First-principles data

Ga₅P₃As₂ [Cm, monoclinic]; DFT (LDA); m_e* 0.07 mₑ
As₄Se₃SBr₄ [Cm, monoclinic]; SCAN; m_e* 0.46 mₑ
wurtz-stannite AgCd2GaSe4 [Pmn21]; HISS; m_e* 0.13 mₑ
Ga₂Al₂CdZnO₈ [C2/m, monoclinic]; r²SCAN+D3(BJ); m_e* 0.29 mₑ
CdPb₂S₂Se [P3m1, trigonal]; DFT (LDA) (remark: doubtful); m_e* 0.24 mₑ
Zn₃MgCdS₂Te₃ [Cm, monoclinic]; DFT-PBEsol; m_e* 0.12 mₑ
AuSr₂P [R3m, rhombohedral]; DFT (r2SCAN); m_e* 0.40 mₑ
Zn₅Cd₂Se₇ [R3m, rhombohedral]; r²SCAN+D3(BJ)-ATM; m_e* 0.12 mₑ
AlIn₂P₂As [I4̄m2, tetragonal]; DFT (r2SCAN); m_e* 0.11 mₑ
NbScSr₂O₆ [Fm3̄m, cubic]; BEEF-vdW; m_e* 0.65 mₑ
Cd6Te5Se [Cm]; SCAN+rVV10; m_e* 0.07 mₑ
AgK₂CsO₂ [I4/mmm, tetragonal]; DFT-PBEsol; m_e* 0.82 mₑ
MgSiAsP [I2₁2₁2₁, orthorhombic]; DFT (r2SCAN); m_e* 0.35 mₑ
SnZr₂SSe₅ [P3m1, trigonal]; r²SCAN+D3(BJ); m_e* 0.46 mₑ
CdMgRb₂As₂ [P4̄m2, tetragonal]; PBEsol+SOC (remark: doubtful: the gap is so narrow that the bands may be inverted); m_e* 0.07 mₑ
NbAlO₄ [I4̄m2, tetragonal]; DFT-PBEsol (remark: doubtful); m_e* 0.53 mₑ